{"compound": "intermetallic TiTa₆", "space_group": "No. 148", "method": "GGA-PBEsol", "lattice parameter a [angstrom]": 12.26, "unit-cell parameter c [angstrom]": 2.821, "density ρ [g/cc]": 15.38, "average nearest-neighbor distance ⟨d_NN⟩ [angstrom]": 2.821, "average bond length from Ti to its 8 closest atoms [angstrom]": 2.830}
{"compound": "SiCO₄", "space_group": "No. 1", "system": "C-site Al (site 1 of 2), sublattice concentration 1/4", "method": "GGA-PBEsol", "total magnetization of the cell [μ_B]": 1, "largest on-site spin moment [μ_B]": 0.108}